Computed values

[HSE06] monoclinic ZrO2 (P21/c), F in an interstitial position complexed with a Nb-for-Zr substitution (F_i–Nb_Zr), charge -2, spin 1, about C1 symmetry, nucleus: Zr with 7 O at 2.03 to 2.30 Å, 3.39 Å from the atom with the most spin (remark: hardly checked against measurements for such a metal; the isotropic part is numerically unsure by about 3 MHz; the isotropic part lacks core polarization): A(⁹¹Zr) principal value (smallest in magnitude) = -3.23 MHz, intermediate-magnitude principal value of the ⁹¹Zr hyperfine tensor = -3.80 MHz, ⁹¹Zr hyperfine interaction tensor eigenvalue of greatest magnitude = -4.03 MHz